Calculated properties

* AsCuSiZr (P4/nmm): r²SCAN, from the Fermi surface direction-averaged plasma frequency 3.34 eV
* BaBi2Pd (Cmcm): r²SCAN, from the Fermi surface direction-averaged plasma frequency 3.35 eV
* CoMoP (Pnma): r²SCAN, from the Fermi surface direction-averaged plasma frequency 2.30 eV
* Y5Ir3 (P63/mcm): r²SCAN, from the Fermi surface direction-averaged plasma frequency 2.07 eV
* Y4CI5 (C2/m): r²SCAN+rVV10, from the Fermi surface direction-averaged plasma frequency 1.63 eV
* Na3NiGe3 (Cmcm): r²SCAN+rVV10, from the Fermi surface direction-averaged plasma frequency 2.74 eV
* TbCrC2 (Pnma): r²SCAN, from the Fermi surface direction-averaged plasma frequency 2.45 eV
* IrMoSi (Pnma): r²SCAN, from the Fermi surface direction-averaged plasma frequency 1.55 eV
* ReTe2W (Pm): r²SCAN+rVV10, from the Fermi surface direction-averaged plasma frequency 1.76 eV
* Cs2PdSn6 (P-62m): a sum over the Fermi surface (r²SCAN on LDA's structure, without spin-orbit coupling) direction-averaged plasma frequency 3.03 eV, ωp,min over all directions 1.08 eV, maximum directional plasma frequency ωp,max 5.01 eV, root-mean-square band velocity at EF 3.88 10⁵ m/s, ρ0λ 27.9 10⁻¹⁶ Ω m², ρ0λ along the optimal transport axis 11.9 10⁻¹⁶ Ω m²
* RuSi2TcY2 (Pmn2_1): r²SCAN, from the Fermi surface direction-averaged plasma frequency 2.72 eV
* As2K5Pd2 (Cmcm): r²SCAN, from the Fermi surface direction-averaged plasma frequency 1.50 eV
* Rh3Zr5 (P6_3/mcm): r²SCAN, from the Fermi surface direction-averaged plasma frequency 2.76 eV
* As4Bi2Cs3Rh6 (I4/mmm): r²SCAN, from the Fermi surface direction-averaged plasma frequency 3.03 eV
* LaRh2Si2 (I4/mmm): r²SCAN, from the Fermi surface direction-averaged plasma frequency 4.06 eV
* rock salt SbSn (Fm-3m): r²SCAN, from the Fermi surface direction-averaged plasma frequency 8.67 eV
* Ge2LaLi (Pnma): r²SCAN+rVV10, from the Fermi surface direction-averaged plasma frequency 2.05 eV
* CFe3Ga (R-3m): r²SCAN, from the Fermi surface direction-averaged plasma frequency 1.69 eV
* Pd2PtTl3 (Cmmm): r²SCAN, from the Fermi surface direction-averaged plasma frequency 5.14 eV
* In4N4Sc5Zr3 (P3m1): r²SCAN, from the Fermi surface direction-averaged plasma frequency 3.72 eV
* CaCdPd (Pnma): r²SCAN, from the Fermi surface direction-averaged plasma frequency 4.69 eV
* Ti2In5 (P4/mbm): r²SCAN+rVV10, from the Fermi surface direction-averaged plasma frequency 2.27 eV
* Ba2Mo3As3 (P-6m2): PBEsol, from the Fermi surface direction-averaged plasma frequency 1.71 eV
* Ni11P4 (P1): r²SCAN, from the Fermi surface direction-averaged plasma frequency 2.65 eV
* Hf2Ni (I4/mcm): r²SCAN, from the Fermi surface direction-averaged plasma frequency 2.02 eV
* Cu4SSe3 (P-43m): r²SCAN, from the Fermi surface direction-averaged plasma frequency 4.90 eV
* ScReGe2 (Pbam): r²SCAN, from the Fermi surface direction-averaged plasma frequency 1.87 eV
* Ga3Rh (P4_2/mnm): r²SCAN, from the Fermi surface direction-averaged plasma frequency 1.80 eV
* AgTe2 (P-3m1): r²SCAN+rVV10, from the Fermi surface direction-averaged plasma frequency 6.94 eV
* half-Heusler RuSbTi (F-43m): r²SCAN, from the Fermi surface direction-averaged plasma frequency 3.46 eV
* Rh9Ti7 (C2/m): r²SCAN, from the Fermi surface direction-averaged plasma frequency 2.38 eV
* B4MoTh (Cmmm): r²SCAN, from the Fermi surface direction-averaged plasma frequency 2.81 eV